r2SCAN run on CaZn2N2 (P-3m1), (0001) surface finished: VBM depth below vacuum (semi-local functional) = 3.94 eV, electron affinity E_ea calculated with a semilocal XC functional = 2.81 eV